Calculations on In2AlAsP2 (P21) with r2SCAN+rVV10 yield a volume of 24 Å³ per atom.
Calculations on F7 La1 Ru1 (P2$_{1}$/c) with r2SCAN+rVV10 yield a volume of 13 Å³ per atom.